| Crystal | Symmetry | Case | Method | Result |
|---|---|---|---|---|
| tetragonal SrAg$_8$Al$_4$ (110) surface | I4/mmm, No. 139 | - | r2SCAN meta-GGA | surface formation energy 1.01 J/m² |
| monoclinic Mg$_7$Cd$_8$BeSe$_8$S$_8$ | Cm, No. 8 | - | HSEsol | calculated band gap 2.31 eV |
| rhombohedral ordered Mg$_{0.5}$Zn$_{0.5}$O | R$\bar{3}$m, No. 166 | - | r²SCAN+rVV10 | elastic shear modulus 96 GPa; E 244 GPa |
| V6CrSi | Pm-3 | (211) surface | r2SCAN meta-GGA | work function φ 4.09 eV |
| tetragonal BeIn$_2$Se$_4$ | I$\bar{4}$2m, No. 121 | - | r²SCAN+rVV10 | hydrogenic donor binding energy 23.6 meV; a$_B$* of a hydrogen-like donor 30.0 angstrom; static dielectric constant for point-charge screening 10.2 |
| rhombohedral Sr$_3$GeN$_3$ | R$\bar{3}$, No. 148 | - | r2SCAN meta-GGA | elastic shear modulus 42 GPa; E 105 GPa |
| cubic ordered ZnTe$_{0.25}$S$_{0.75}$ | P$\bar{4}$3m, No. 215 | - | r²SCAN+rVV10 | degree of elongation of the equilibrium particle shape 1; Wulff shape flatness 1; Wulff area fraction of the main facet family 99 %; average surface energy of the equilibrium crystal shape 0.53 J/m²; formation energy E$_f$ of 5 nm NPs -0.716 eV per atom; ECS sphericity 0.907 |
| langasite-type Ca$_3$Ga$_3$TaSi$_2$O$_{14}$ | - | - | r²SCAN, for one domain at 0 K | absolute c-axis piezoelectric strain coefficient d$_{33}$ 0.0 pC/N |
| ilmenite-type MgSnO$_3$ | - | - | r2SCAN meta-GGA | formation energy per atom -2.31 eV per atom |
| Ba2CuO2Br | R-3m | (10-17) surface | r2SCAN meta-GGA | surface formation energy 0.44 J/m² |
| orthorhombic La$_3$Zn$_3$Ga$_2$ | Cmcm, No. 63 | - | r²SCAN+rVV10 | mean atomic volume 23.3 Å³/atom |
| orthorhombic BiCrO$_3$ | - | - | r²SCAN+U+rVV10 | smallest vertical gap to the next band up among states near the conduction band edge 0.00 eV; lightest principal electron mass 0.54 m_0; maximum directional electron effective mass 0.96 m_0; splitting between the spin-up and spin-down conduction band minima 0.00 eV; splitting between the lowest and next conduction bands at the conduction band minimum 0.18 eV; smallest separation ΔE$_{min}$ to the next band for near-edge hole states 0.00 eV |
| Mn3Zn5 | Cmmm | - | r²SCAN+rVV10 | bulk modulus B 96 GPa |
| orthorhombic K$_2$SnBi | Pbcm, No. 57 | hydrogen interstitial | r2SCAN meta-GGA | binding energy of a single interstitial H atom -0.20 eV; excess volume of the cell with one added H atom over the pristine cell 11.2 Å³; ΔM$_{tot}$ of the cell on adding one H atom 0.00 μB |
| orthorhombic CeSn$_3$O$_8$ | Immm, No. 71 | - | HSE06 hybrid DFT | magnetization M 0.00 μB per atom |
| monoclinic LuTa$_{44}$B$_{90}$ | C2/m, No. 12 | without spin polarization | r2SCAN meta-GGA | ρ 12.26 g cm⁻³; cohesive energy (E$_{coh}$) 7.44 eV per atom; D(E$_F$) 0.295 per eV per atom |